We ran HISS on a Zr$_\text{i}$ center in monoclinic ZrO$_{2}$ (No. 14) (total magnetization (μB): 1 for q = +1, 0 for q = 0) (remark: this method missed its lab check) and found that its (+1/0) defect level above the top of the valence band is 5.39 eV and its (+1/0) defect level below the bottom of the conduction band is 0.75 eV. We ran r2SCAN-D4//ωB97X-D3(BJ) on gaseous Ni(CO)3(PMe3) (name: tricarbonyl(trimethylphosphine)nickel) (remark: not checked against measurements; the double hybrid and the other functionals disagree; the ion is at best metastable; a dipole-bound anion wouldn't show in this basis) and found that its adiabatic electron affinity (AEA) with the anion as a loose complex of fragments is 0.15 eV.